DFT results

Compound; Space group; Case; Method; Remark; Gallium-69 contact hyperfine constant [MHz]; Dipolar hyperfine coupling T(⁶⁹Ga) (A∥ = A_iso + 2T) [MHz]
wurtzite GaN; P63mc; Cd on Ga's site next to Cd on Ga's site, charge +1, spin 3/2, about C1 symmetry, nucleus: Ga with 4 N at 1.94 Å, 5.18 Å from the atom with the most spin; PBEsol on HSE06 geometries; the isotropic part lacks core polarization; -13.5; 0.40
β-Ga2O3; C2/m; Ge on Ga's site next to interstitial O, charge 0, spin 1/2, on the Ga site with 4 O at a mean 1.84 Å, about C1 symmetry, nucleus: Ga with 6 O at 1.93 to 2.07 Å, 2.89 Å from the atom with the most spin; DD-PBE0 on HSE06 geometries; "this charge is never the stable one; the isotropic part lacks core polarization"; -23.8; -0.54
zinc-blende GaAs; F-43m; Pt on Ga's site, charge 0, spin 3/2, about Td symmetry, nucleus: Ga with 4 As at 2.45 to 2.46 Å, 3.99 Å from the atom with the most spin, mean of 12 alike; HSE06 hybrid DFT; "the ground state is unsure; the isotropic part lacks core polarization"; 16.8; 2.22